DFT results

HSE06 predicts that Gd2 Ge2 O7 (P1, No. 1) has a theoretical band gap of 5.21 eV.
r2SCAN predicts that Cd1 Cr2 Te2 (P-4m2, No. 115) has a theoretical band gap of 0.00 eV.
r2SCAN+rVV10 predicts that In1 Pb2 Sb1 Te4 (R-3m, No. 166) has a theoretical band gap of 0.00 eV.
HSE06 gives F1 Mo1 O4 Sc1 (C2/c, No. 15) a theoretical band gap of 5.40 eV.